First-principles data

HISS predicts that interstitial O near the interface of amorphous Al2O3 on amorphous InGaZn4O7 (2.3 Å into the amorphous Al2O3 from interface 2, bonded to 3 Al at charge 0, bonded to 3 Al at charge -2) (remark: one site in one model; the defect moves or rebonds away from this site; not converged with the cell's size; the same calculation in HSE06 missed its lab check) has a transition level above valence band of amorphous InGaZn4O7 (0/-2) of 2.21 eV.